DFT results

According to rev-vdW-DF2//r2SCAN+rVV10, tricarbonyl(trimethylenemethane)ruthenium adsorbed on a full inhibitor layer of aniline (bound by aniline + OH* → C6H6N* + H2O; 4.5 per nm²) on a-Al$_2$O$_3$ with an OH site density of 7.2 sites/nm² (lateral cell area: 1.11 nm²) (remark: not checked against measurements; one patch of a glass that a learned potential made; the slab has a lower form) has an energy change on adsorption of the intact molecule (negative if bound) of -0.42 eV. At the hybrid DFT (HSE06) level, Ti on Mo's site beside O on S's site in free-standing monolayer 2H-MoS2 (remark: such sites, shapes and spins missed their lab check) shows a net atomic charge of Ti from Bader analysis, charge state 0 of 1.81 e, a d(O–Ti) to the nearest neighbour at q = 0 of 1.95 Å, a net atomic charge of O from Bader analysis, charge state 0 of -1.13 e, a spin magnetic moment per supercell, charge state -1 of 1 μ_B, a d(Ti–O) to the nearest neighbour at q = -1 of 1.95 Å and a net atomic charge of Ti from Bader analysis, charge state -1 of 1.79 e. According to r2SCAN+rVV10, tetragonal (P42/nmc) Hf$_{0.5}$Zr$_{0.5}$O$_2$ with uncompensated O vacancies on 1.56% of the O sites (unstressed, disorder represented by a single Hf$_{16}$Zr$_{16}$O$_{63}$ quasirandom cell) has an average Bader charge of Hf of 2.74 e, an average Bader charge of Zr of 2.62 e and an average Bader charge of O of -1.36 e. At the r2SCAN+rVV10 level, O atom adsorbed on bare GaP(110) (surface concentration 0.80E14 cm-2) (remark: a bond of the surface opens) shows a length of the shortest adsorbate-to-surface O-Ga bond of 1.82 Å and a length of the shortest adsorbate-to-surface O-P bond of 1.60 Å. According to hybrid DFT (HSE06), the point defect Be$_{Hf}$ in baddeleyite-type HfO$_2$ (spin state with total moment 1 μB for defect charge -1 and 0 μB for defect charge -2) (remark: it has rearranged away from the named sites; one charge is never the lowest (negative U); such energies were too low in their lab check) has a vertical luminescence energy for conduction-band electron capture, initial defect charge -1 of 3.25 eV. According to DFT (r2SCAN), the Sn$_{Si}$-H$_{i}$ associate in α-quartz SiO$_2$ (P3$_2$21) (charge -1, C1 symmetry, local vibrational mode: the highest of 2, mainly a stretch of O-H) (remark: rough, as the stretch pulls hard on its neighbours) has a harmonic frequency of 3175 cm-1, a harmonic wavenumber for a supercell of 72 lattice sites with single-k-point sampling of 3114 cm-1, a harmonic wavenumber with deuterium substituted for the hydrogen atom of the defect of 2322 cm-1 and a harmonic frequency ω with an O atom 0.99 Å away from the defect's H labeled as ¹⁸O instead of ¹⁶O of 3164 cm-1. According to CCSD(T)//ωB97X-D3(BJ), the gas-phase dissociation BMe2(iPr) → BMe2 + iPr (remark: not checked against measurements) has a D_0 of 4.11 eV. According to HSE06 on r2SCAN geometries, N_C at the C core of the basal-plane 30° Shockley partial dislocation in SiC (P6$_3$mc) (4H polytype, Burgers vector 1/3⟨1-100⟩, line along ⟨11-20⟩, glide plane (0001), core structure: glide set, with its core atoms paired along the line, one defect per 12.3 Å of line) (remark: not checked against measurements) has an equilibrium charge state q at the dislocation core for E$_F$ = E$_{VBM}$ + E$_g$/2 of 0.00 e, an equilibrium charge state q in the bulk for E$_F$ = E$_{VBM}$ + E$_g$/2 of 1 e, a +1/0 charge-state transition energy at the dislocation core, referenced to the bulk valence band edge of 0.66 eV and a 0/-1 charge-state transition energy at the dislocation core, referenced to the bulk valence band edge of 1.75 eV. At the ωB97M-V//ωB97X-D3(BJ) level, the gas-phase ion-pair formation e⁻ + RhCp2 → RhCp⁺ + Cp⁻ + e⁻ (remark: not checked against measurements) shows a 0 K thermochemical threshold energy of 8.46 eV. According to r2SCAN ΔSCF, the point defect Pb$_{Zr}$ in baddeleyite (ZrO$_2$) (charge 0, atom: O with 1 Pb at 2.17 Å and 3 Zr at 2.18 to 2.27 Å, 2.2 Å from the defect) (remark: such values missed their lab check) has a ΔE$_B$(O 1s) relative to the same site in the perfect lattice of 0.04 eV, an O 1s core-level shift with respect to the site-averaged pristine bulk value of 0.26 eV, an initial-state O 1s binding-energy shift with respect to the corresponding site in the pristine crystal of 0.31 eV and a final-state term of the O 1s CLS (referenced to the equivalent site in the defect-free bulk) of -0.27 eV. At the DFT (PBEsol) level, the wurtzite polymorph of GaN (stress-free, single domain) shows an elastic stiffness coefficient c11 (Voigt notation) of 344 GPa, an elastic stiffness coefficient c12 (Voigt notation) of 128 GPa, an elastic stiffness coefficient c13 (Voigt notation) of 93 GPa, an elastic stiffness coefficient c33 (Voigt notation) of 382 GPa and an elastic stiffness coefficient c44 (Voigt notation) of 91 GPa. At the r2SCAN on r2SCAN+rVV10 geometries level, the adsorbed product of the step O-H* + MoO2Cl2 → O-MoO2Cl* + HCl on Ge(100)-(2×1), with one OH and one H on each dimer, and every OH on the same side of the row (coverage 0.78 per nm²) (remark: the product may have lower forms) shows an adsorption-induced vacuum level shift ΔE$_{vac}$ (relative to the surface without adsorbate) of 0.44 eV. At the transition-state theory on optB88-vdW//r2SCAN+rVV10 level, MoCl5 adsorbed on a full inhibitor layer of butanal (bound by butanal → C4H7O* + ½ H2; 5.6 per nm²) on clean TiN (100) facet (cell footprint 1.78 nm², gas pressure set to 10 Pa) (remark: not checked against measurements; each molecule is taken to wait as the bound ion; the adsorbed precursor is ionized, so this holds only at about one per cell; with estimated vibrations) shows a base-10 logarithm of the equilibrium fractional coverage of the intact adsorbate at 400 °C, without reactions of -3.2. According to hybrid DFT (HSE06), NaSn$_2$As$_2$ (R$\bar{3}$m) (relaxed using the r2SCAN functional) (remark: without dispersion, so weakly bound layers or chains may lie too far apart) has a ρλ along the a axis at constant λ of 29.7 ×10⁻¹⁶ Ω m², a product of bulk resistivity and electron mean free path for current along c, with constant mean free path of 62.8 ×10⁻¹⁶ Ω m² and a resistivity × mean free path (constant MFP, based on direction-averaged conductivity) of 36.1 ×10⁻¹⁶ Ω m². At the r2SCAN ΔSCF on r2SCAN+rVV10 geometries level, a surface Mo atom (bonded to H and 10 Mo, and to Si of the adsorbate; level with the adsorbate-free surface's top heavy atom; one of 3 alike) beside the adsorbed product of the step SiH2* → SiH* + H* (earlier: SiH4 dissociates at its bond to H, then the fragment gives H to the face) on clean (110) surface of molybdenum (areal coverage of 0.89 per square nanometer) (remark: its lab check passed, but had no case like this; the product may have lower forms) shows a Mo 3d5/2 binding energy (referenced to the Fermi level, calibrated to one measured line) of 227.69 eV, a molybdenum 3d5/2 core-electron binding energy shift (ΔCEBE) from the same level in the substrate of -0.20 eV, a Mo 3d5/2 initial-state shift vs. the substrate line of -0.16 eV and a Mo 3d5/2 XPS shift due to final-state effects, measured from the substrate's own peak of -0.04 eV. According to r2SCAN+rVV10, the reaction Si-O + H2O → Si-OH + H-O of one molecule with one Si-O bond in amorphous La2Si2O7 (at one 1.64 Å bond picked as typical, with the attacked Si bonded to 4 O, and the leaving O to 1 Si and 2 La at angles of 95° and 118° to the bond, in the product) (remark: a learned potential made the glass; other bonds change too) has a partial charge of the attacked silicon from Bader analysis of 3.21 e, a leaving O Bader charge of -1.34 e, a Bader charge q of the O from the incoming molecule of -1.50 e and an AIM charge on the hydrogen atom being transferred of 0.64 e. According to r2SCAN on r2SCAN+rVV10 geometries, a Cl atom (bonded to Al of the surface) of the adsorbed product of the step MoO2Cl2 → MoO2Cl* + Cl* on bare Al(111) (coverage 0.91 per nm²) (remark: not fully relaxed in its magnetic state; the product may have lower forms) has an initial-state Bader charge of Cl (no core hole) of -0.81 e, a Bader charge on core-ionised Cl, counting the hole's positive charge of -0.10 e and an adsorbate Bader electron gain in the core-hole state (overstates charge transfer) of 0.49. At the ωB97M-V//r2SCAN+rVV10 with a CCSD(T) cluster correction level, the reaction H2(g) + Cl* → H* + HCl(g) (exchange with a surface group; the two bonds swap partners) at a surface Si atom on Cl-terminated Si(110) (1.25 nm² slab cell) (remark: not checked against measurements; a higher saddle may lie on the way; includes the strain of a crowded layer) shows an activation energy from the adsorbed state of 2.15 eV, a ΔE$_{TS}$ with reactants at infinite separation as reference of 2.10 eV and a backward barrier from the adsorbed products of 2.04 eV. According to BEEF-vdW on rescaled rev-vdW-DF2 geometries, Ti substituting for one Si atom at a depth of 4.5 Å in Si-terminated IrSi(011) (b < a < c setting) (remark: the same calculation in rev-vdW-DF2 missed its lab check on pure metals; a whole plane shifted sideways, so it may depend on the slab's size) has a substitution energy E$_{sub}$ (Ti on the Si site, elemental solid reference states) of 0.41 eV. At the B3LYP-D4/C-PCM with no outer waters level, aqueous-phase [SbF$_3$(H$_2$O)$_2$] (roughly square pyramidal, singlet) shows a bond length r(O-H) at the H bearing the most positive charge of 0.972 Å, a vibrational zero-point energy of 136.2 kJ/mol and a CN(Sb) of 5. According to transition-state theory on rev-vdW-DF2//r2SCAN+rVV10, the reaction [C4H9S]* + Ru(tmm)(CO)3 → [C4H9S]Ru(tmm)(CO)2* + CO (Ru(tmm)(CO)3 = tricarbonyl(trimethylenemethane)ruthenium) at a full inhibitor layer of butanethiol (bound by BuSH → C4H9S* + ½ H2; 6.1 per nm²) on bare copper(111) (cell footprint 1.48 nm², gas pressure set to 10 Pa) (remark: not checked against measurements; from a constrained structure, not a true saddle; with estimated vibrations) has a log10(k/s⁻¹) from the adsorbed state at 250 °C of -60.9. According to ωB97M-V//r2SCAN+rVV10, trisilylamine adsorbed on fluorinated β-Ga2O3(010), with 2.9 terminal F and 8.7 bridging F per nm² (coverage 0.73 per nm², reacted: split into Si3NH8F (with F from the surface, on Ga) and H (on Ga), 1 Si-H bond opened) (remark: not checked against measurements; the surface is metastable, as it has a lower form; other products may be lower) has an energy of reactive adsorption from the gas phase, negative for exothermic adsorption of -1.92 eV. At the DFT (r2SCAN) level, a recoiling Al atom in AlN (P63mc) (wurtzite structure, bonded to 4 N, 192-atom cell at 0 K, kicked along [-0.51 0.89 -0.38 -1], 42° from pointing at a bonded neighbour, on a line that passes 0.5 Å from the N atom 4.3 Å ahead, one trajectory after a recoil of 51.4 eV) (remark: not checked against measurements) shows a highest potential energy of any trajectory frame, referenced to the ideal crystal of 36.48 eV. At the LAK on r2SCAN geometries level, an O atom (bonded to 1 In and 2 Ga at 1.87 to 2.16 Å) in a-In-Ga-O (cation ratio In:Ga = 1:2) (sample 1, generated by quenching, no defect introduced) (remark: such values missed their lab check; a learned potential made the glass) shows a C_Q(¹⁷O) of 2.72 MHz. According to DD-PBE0, interstitial H in amorphous In-Zn oxide (In:Zn = 2:1) (Fermi level at the conduction band minimum, against ½H2) (remark: a learned potential made the glass; not checked against measurements) has a SD over samples of the formation energy at the ground-state site, q = +1 of 0.20 eV and a standard deviation among samples of the energy of formation at the energetically most favourable site for charge -1, considering only hydridic H at charge -1 of 0.19 eV. At the DFT (r2SCAN) level, an In atom (bonded to 6 O; 3.80 Å from the defect) at an O vacancy holding one H (charge -1; as H on metal; the missing O was bonded to 1 In, 1 Ga and 1 Zn; nearest metals Ga at 1.8 Å, Zn at 2.1 Å, In at 2.7 Å, In at 3.0 Å and Zn at 3.0 Å) in amorphous In-Ga-Zn oxide (In:Ga:Zn = 5:1:6) (remark: such values missed their lab check, which had only other elements; a learned potential made the glass; it may ionize in a larger cell; metals trap two of the electrons, and in HSE06 such forms are almost never as stable as charge +1; includes a lasting rearrangement of the glass) shows a quadrupole coupling constant C_Q of ¹¹⁵In of -123 MHz and a η$_Q$ of 0.04. According to r2SCAN on HSE06 geometries, the V$_{C}$-V$_{C}$ associate in diamond (C) (charge +1, spin 1/2, about Cs symmetry, nucleus: C with 4 C at 1.54 to 1.57 Å, 2.44 Å from the atom with the most spin, mean of 2 alike) (remark: may be spin-contaminated) has a N↑ − N↓ in the atom's Voronoi cell of 0.022 electrons. According to RPBE on r2SCAN geometries, an P atom occupying an Ta site in amorphous Ta$_4$N$_5$ (arithmetic mean over sites) (remark: not checked against measurements; a learned potential made the glass) has an E$_{sub}$ (vs. bulk P and bulk Ta) of 1.76 eV. According to DFT-LDA, perovskite CaTiO3 ((001) film at +2% biaxial strain, space group Pmn21, pseudocubic axes a ≤ b) (remark: the same calculation in r2SCAN+rVV10 missed its lab check; the cell is polar, so this may be a frozen ferroelectric's response; r2SCAN+rVV10 missed a lab check of how strain shifts anatase's soft mode) has a wavenumber of the soft transverse optical phonon polarised along a of 123 cm-1, a polar soft-mode frequency ω$_{SM}$ along b of 123 cm-1, a soft-mode frequency along the c axis of 156 cm-1, a soft-mode fraction of the ionic dielectric constant along a of 0.17, a soft-mode fraction of the ionic dielectric constant along b of 0.17 and a relative weight of the soft mode in the phonon part of the permittivity (E ∥ c) of 0.34. At the B2GP-PLYP-D3(BJ)//ωB97X-D3(BJ) level, SbF⁻ formation by electron attachment to gas-phase SbF$_2$ with loss of a neutral fluorine atom (remark: not checked against measurements) shows a 0 K thermochemical threshold energy of 3.25 eV. At the RPBE//r2SCAN+rVV10 level, the removal of one surface atom as H2O(g) on rearranged fluorinated wurtzite ZnO(10$\bar{1}$0) with surface F, after HF adsorption to a coverage of 4.5 nm⁻² (lateral cell area of 1.34 nm²) (remark: not checked against measurements; a rebuilt layer, which a real surface needn't reach; an upper bound) shows a ΔE$_{removal}$ at the most favorable site found, with any ligands drawn from the surface of 0.63 eV. According to harmonic transition-state theory on RPBE//rev-vdW-DF2, the reaction Rh(acac)(cod)* + O* → Rh(cod)* + CH3C(O)2CHC(CH3)O* on Rh(211) (acac: acetylacetonate, cod: 1,5-cyclooctadiene) (remark: a lower path, on which other bonds change too, may exist; only an estimate, as no saddle converged) has a log10 of the forward rate coefficient in s⁻¹ per surface site at 200 °C, for unit coverages of the reactants of -9.2, a log10 of the forward rate coefficient in s⁻¹ per surface site at 300 °C, for unit coverages of the reactants of -5.4, a log10 of the forward rate coefficient in s⁻¹ per surface site at 400 °C, for unit coverages of the reactants of -2.7 and a log10(k$_{rev}$/s⁻¹) at 300 °C, per site at unit coverages of -4.7.